DFT results

| formula | system | functional | Au–N_amine bond distance [Å] | Au–Ow bond distance [Å] |
|---|---|---|---|---|
| triply charged cation [Au(C2H8N2)(H2O)2]³⁺ in water | square planar, singlet, ligand bound by 2 amine N; ligand, in any protonation state: ethylenediamine | B3LYP-D4/C-PCM with no outer waters | 2.024 | 2.061 |